## SnAu6Sr2 (space group Fm-3m, no. 225)
r2SCAN meta-GGA results
remark: metallic, and in good metals electrons carry most of the heat
bulk over shear modulus: 6.25
longitudinal sound speed: 2.79 km/s
transverse sound speed: 1.01 km/s
mean sound speed: 1.15 km/s
Debye temperature: 119 K
minimum lattice thermal conductivity: 0.32 W/(m K)